Compound	Space group	System	Theory	Density of states within about 0.4 eV of the Fermi level [states/eV per atom]
monoclinic Be6 Nb8 V1	Pm	distant pair	r2SCAN+SOC	0.920